* anti-ThCr2Si2-type Gd2BiO2: r2SCAN+rVV10 largest atom-resolved magnetic moment 6.84 Bohr magnetons, saturation magnetization 0.00 T, magnitude of the spin polarisation of the Fermi-level density of states 0.00 %, magnetic energy difference ΔE = E_other − E_FM (lowest-energy other order) -9 meV per magnetic atom
* CuCr2N3 [#166]: r2SCAN meta-GGA largest atom-resolved magnetic moment 1.94 Bohr magnetons, saturation magnetization 0.78 T, magnitude of the spin polarisation of the Fermi-level density of states 100 %, magnetic energy difference ΔE = E_other − E_FM (lowest-energy other order) 30 meV per magnetic atom
* Ba6Nd2YMo3O18 [C2/m]: r2SCAN+U (remark: 4f moments left out) largest atom-resolved magnetic moment 0.52 Bohr magnetons, saturation magnetization 0.00 T, magnetic energy difference ΔE = E_other − E_FM (lowest-energy other order) -12 meV per magnetic atom
* CuCrTi2S6 [#149]: r2SCAN meta-GGA largest atom-resolved magnetic moment 2.65 Bohr magnetons, saturation magnetization 0.00 T, magnetic energy difference ΔE = E_other − E_FM (lowest-energy other order) -4.1 meV per magnetic atom
* SrLaSc3RuSn2 [P4/mmm]: r2SCAN meta-GGA largest atom-resolved magnetic moment 0.34 Bohr magnetons, saturation magnetization 0.04 T, magnitude of the spin polarisation of the Fermi-level density of states 16 %, magnetic energy difference ΔE = E_other − E_FM (lowest-energy other order) 6.2 meV per magnetic atom
* Fe2Co3Al [P-3m1]: r2SCAN meta-GGA largest atom-resolved magnetic moment 3.07 Bohr magnetons, saturation magnetization 1.70 T, magnitude of the spin polarisation of the Fermi-level density of states 76 %, magnetic energy difference ΔE = E_other − E_FM (lowest-energy other order) 55 meV per magnetic atom
* BaCu3Ni4(P2O7)4 [P2]: r2SCAN+U largest atom-resolved magnetic moment 1.75 Bohr magnetons, saturation magnetization 0.00 T, magnetic energy difference ΔE = E_other − E_FM (lowest-energy other order) -6.7 meV per magnetic atom
* KV15F48 [#2]: r2SCAN+U (remark: the magnetic order is undecided) largest atom-resolved magnetic moment 1.55 Bohr magnetons
* CuZn2NiS4 [#121]: r2SCAN meta-GGA largest atom-resolved magnetic moment 1.38 Bohr magnetons, saturation magnetization 0.00 T, magnetic energy difference ΔE = E_other − E_FM (lowest-energy other order) -72 meV per magnetic atom
* CoNi3Pt2 [#12]: r2SCAN meta-GGA largest atom-resolved magnetic moment 2.09 Bohr magnetons, saturation magnetization 0.78 T, magnitude of the spin polarisation of the Fermi-level density of states 66 %, magnetic energy difference ΔE = E_other − E_FM (lowest-energy other order) 36 meV per magnetic atom
* BaCa7Mn15BeP16 [P3m1]: r2SCAN meta-GGA largest atom-resolved magnetic moment 3.92 Bohr magnetons, saturation magnetization 0.00 T, magnetic energy difference ΔE = E_other − E_FM (lowest-energy other order) -382 meV per magnetic atom
* CaNb3O6 [#71]: r2SCAN meta-GGA largest atom-resolved magnetic moment 0.18 Bohr magnetons, saturation magnetization 0.00 T, magnetic energy difference ΔE = E_other − E_FM (lowest-energy other order) -9 meV per magnetic atom